Computed values

Rb2NaYBr6 (P21/c, no. 14); r²SCAN+rVV10 shifted to the HSE06 gap; n∞: 1.73; high-frequency dielectric constant: 3.01; refractive index at 589 nm: 1.77; long-wavelength birefringence: 0.005; Δn at 589 nm: 0.005; Abbe number: 33
Mn2AtCl3 (P-3m1, no. 164); r²SCAN+U+rVV10; VB1–VB2 splitting in the spin channel of the VBM: 0.00 eV
BiPt2Se3 (P-3m1, no. 164); r²SCAN+rVV10; ħω_p (intraband, unscreened): 4.58 eV; unscreened plasma energy (minimum over polarisation directions): 4.38 eV; ħω of the lowest plasmon: 19.73 eV; negative of the ratio of the real to the imaginary part of the permittivity at 633 nm: 0.06; solar absorptance of an opaque sample: 38 %; T_vis of a 10 nm film: 28 %
Cs3Sm2AcTe6 (C2/m, no. 12); r²SCAN+rVV10 shifted to the HSE06 gap; RI (λ = 589 nm, ⊥ ab plane): 2.55; index of refraction along b at a wavelength of 589 nm: 2.75; refractive index at 589 nm for light polarized along a: 2.75
Hf2ZrNi (P4/mmm); r²SCAN; real permittivity ε′ at 633 nm: -6.2; imaginary part of the dielectric function at 633 nm: 21
C8H12Cl6N6O2Sn (P-1, no. 2); r²SCAN+rVV10; computed energy band gap: 3.2 eV
L21 Ni2ZrGa; r²SCAN; abs. cross section per particle volume (small sphere in water, 400–700 nm): 12 μm²/μm³; abs. cross section per particle volume (small sphere in water, 700–1350 nm): 8.2 μm²/μm³
KLi2SnF8 (P-1, no. 2); r²SCAN; electron effective mass: 8.00 m_0
PtCrTiO6 (P42nm, no. 102); r²SCAN; O 2p orbital occupancy per atom: 4.9; O 2p-band center vs. EF (occupied states): -4.11 eV
CaSbO2Cl (Cmcm, no. 63); r²SCAN; principal EFG component Vzz at the Cl site: -0.97 ×10²¹ V/m²; EFG asymmetry parameter η at the Cl site: 0.46; Cl NQCC (absolute value): 1.91 MHz; max. NQR freq. (Cl): 0.988 MHz
La2MgPt3Zn4 (P-4m2); r²SCAN; ħω_p (intraband, unscreened): 4.11 eV; unscreened plasma energy (minimum over polarisation directions): 2.82 eV; ħω of the lowest plasmon: 12.26 eV; negative of the ratio of the real to the imaginary part of the permittivity at 633 nm: 0.65; solar absorptance of an opaque sample: 36 %; T_vis of a 10 nm film: 36 %
LiFeAlH6 (P63); r²SCAN; in-plane (ab) hole effective mass: 6.8 m_0; hole effective mass along the c axis: 8.5 m_0
Sr3SnN (C2/m); r²SCAN+rVV10; electron density-of-states effective mass: 0.40 m_0; effective density of states in the conduction band at room temperature: 6.2e+18 cm^-3; energy of the next conduction band above the lowest one: 0.76 eV; hole effective mass: 0.49 m_0; DOS effective mass m*_DOS (holes): 0.56 m_0; hole effective density of states (Nv) at room temperature: 1.1e+19 cm^-3
Pd8In2S (P4/mmm, no. 123); r²SCAN; S NQCC (absolute value): 0.171 MHz; max. NQR freq. (S): 0.086 MHz
ZrAs2Te (Pm); r²SCAN+rVV10; Bader partial charge averaged over Zr sites: 1.67 e; Bader partial charge averaged over As sites: -0.37 e; Bader partial charge averaged over Te sites: -0.94 e
CaAg(SeO3)2 (C2/c, no. 15); r²SCAN; Bader partial charge averaged over Ag sites: 1.02 e; Bader partial charge averaged over Ca sites: 1.67 e; Bader partial charge averaged over Se sites: 2.03 e; Bader partial charge averaged over O sites: -1.12 e
Cs2NaNiCl6 (P-3m1, no. 164); r²SCAN+U+rVV10; net magnetization: 0.1 μB per atom
CuUSn2S5 (Cmc21); r²SCAN+rVV10; average volume per atom: 23 Å³ per atom
Cr3Pd13 (Amm2, no. 38); r²SCAN; average volume per atom: 15 Å³ per atom
CuSc2SeS3 (R-3m); r²SCAN; ε″ (interband, 0.5 eV): 31; ε″ (interband, 0.75 eV): 12; ε″ (interband, 1 eV): 4.3; ε″ (interband, 1.25 eV): 0.95; ε″ (interband, 1.5 eV): 1.3; ε″ (interband, 2 eV): 1.1
BaY2CoO5 (Pnma, no. 62); r²SCAN+U; band gap pressure coefficient: -21.2 meV/GPa; computed volume deformation potential of the band gap aV: 2.90 eV; computed slope of the minimum direct gap vs. ln(V/V0): 3.00 eV; slope of ln(magnetic moment) vs. ln(volume): 0.02; bulk modulus under hydrostatic loading: 136 GPa
MnV(PO4)2(OH)2 (P-1, no. 2); r²SCAN+U; hole effective density of states (Nv) at room temperature: 1.5e+20 cm^-3; VB1–VB2 splitting in the spin channel of the VBM: 0.65 eV; ΔE to VB top of opposite spin: 0.75 eV
Na2Tl2P2S6 (C2/m, no. 12); HSE06; computed energy band gap: 2.5 eV
C6H15Cu6NS5 (P-1, no. 2); r²SCAN+rVV10; electron mass 14° off the a-axis: 0.50 m_0; electron m* at 18° relative to the a–b plane normal: 0.58 m_0; conduction-band effective mass at 25° from [1−1−1]: 4.0 m_0
IrH2Cl6 (C2/c, no. 15); r²SCAN+rVV10; electron density-of-states effective mass: 11 m_0; effective density of states in the conduction band at room temperature: 8.6e+20 cm^-3; energy separation to the next conduction band of the same spin: 1.85 eV; hole effective mass: 5.2 m_0; DOS effective mass m*_DOS (holes): 6.0 m_0; hole effective density of states (Nv) at room temperature: 3.7e+20 cm^-3
C10H8Cl2MnN2 (Pban); r²SCAN+rVV10; DOS effective mass m*_DOS (holes): 10 m_0; hole effective density of states (Nv) at room temperature: 7.9e+20 cm^-3; VB1–VB2 splitting in the spin channel of the VBM: 0.00 eV
HfFe6Zn6 (Immm, no. 71); r²SCAN; Bader partial charge averaged over Hf sites: 1.56 e; Bader partial charge averaged over Fe sites: -0.13 e; Bader partial charge averaged over Zn sites: -0.13 e
Y2ScCu3Ga4 (P-4m2); r²SCAN; reflectance at 450 nm: 46 %; reflectance at 550 nm: 61 %; reflectance at 633 nm: 61 %; reflectance at 650 nm: 61 %
YPtZn2Ga (Imm2); r²SCAN; lightness (L*): 81; CIELAB a*: 9; CIELAB b*: 11; C*: 14
InGaS2 (C2/c); r²SCAN+rVV10; distance to the convex hull: 78 meV atom⁻¹; cohesive energy (E_coh): 3.62 eV atom⁻¹; mass density: 4.35 g cm⁻³
W2OsB2 (Pnnm, no. 58); r²SCAN; elastic constant C44: 244 GPa; elastic constant C55: 242 GPa; elastic constant C66: 95.7 GPa
BaV3O8 (P-1, no. 2); r²SCAN+U shifted to the HSE06 gap; RI (λ = 589 nm, close to the ac-plane normal): 2.18; index of refraction at 589 nm for light polarized 44° from the c-axis: 2.20; 589 nm refractive index along an indicatrix axis inclined at 26° to a: 2.30